Simulation summary

ZrNb$_2$Te$_6$ in C2/m by SevenNet-l3i5 (machine-learned potential) (remark: doubtful: it includes the strain energy of another functional's geometry) -> E$_f$ -0.56 eV per atom
ordered Sn$_{0.4}$Si$_{0.2}$Ge$_{0.4}$ in C2/m by r2SCAN+rVV10 (remark: doubtful: it includes the strain energy of another functional's geometry) -> E$_f$ 0.28 eV per atom
TaCo$_2$Te$_3$ in P2$_1$/m by SOGGA (remark: doubtful: it includes the strain energy of another functional's geometry) -> E$_f$ -0.24 eV per atom
Mg$_6$SSe$_5$ in P31m by PBEsol+D3 (remark: doubtful: it includes the strain energy of another functional's geometry) -> E$_f$ -1.27 eV per atom